With DFT-LDA, we obtain for Ba2Zn2PBiO in Cm (remark: doubtful: the gap is so narrow that the bands may be crossed or inverted) a calculated smallest direct gap of 0.084 eV.
Calculations on C5RuSe5 in C2/c (at 8 GPa) with M08-SO yield a calculated smallest direct gap of 3.285 eV.
With HSE06 hybrid DFT, we obtain for SbGaO2Se in P4mm (-1.5% biaxial strain in the (001) plane) a calculated smallest direct gap of 2.707 eV, a median energy of the optical transitions of 5.722 eV, an energy relative to the unstrained cell of 6.140 meV/atom and a mean in-plane stress, positive in tension of -3.914 GPa.
With DFT (PBEsol), we obtain for ordered Hf0.5Zr0.5GeO4 in P-42m a calculated smallest direct gap of 1.118 eV.
Calculations on Ge2ZrF8 in C2/m (-0.5% uniaxial strain along [010]) with HSE06 hybrid DFT yield a calculated smallest direct gap of 5.683 eV.
Calculations on Rb2MgZn2S4 in C2/m with revM11 yield a calculated smallest direct gap of 8.583 eV.
As measured, unstrained AgGaSe2 (I-42d) has a band gap of 1.83 eV (direct). With HSE06 hybrid DFT, we obtain for chalcopyrite AgGaSe2 in I-42d (+1.5% shear strain between [110] and [001]) a calculated smallest direct gap of 1.417 eV, a hole mass (harmonic mean over directions) of 0.310 m_e, an energy relative to the unstrained cell of 0.458 meV/atom and a shear stress of 0.378 GPa.
Calculations on W2MoSe4Te2 in P3m1 with PBE0 yield a calculated smallest direct gap of 2.182 eV.